First-principles data

[r²SCAN on HSE06 geometries] polar orthorhombic HfO2 (space group Pca2_1), Sr substitutional on Hf, charge -1, spin 1/2, about C1 symmetry, nucleus: Hf with 7 O at 2.02 to 2.24 Å, 2.08 Å from the atom with the most spin (remark: this charge is never the stable one; the electron may be partly the host's own): net unpaired spin inside the atomic Voronoi polyhedron = -0.012 electrons